Simulation summary

ScTaS4 [P2/m], nanosheet, 1L nanosheet; HSE06+D3; E_vac − E_VBM 6.64 eV
In2GaAl2Sb5 [I-4m2]; r²SCAN; conduction-band effective mass 0.06 mₑ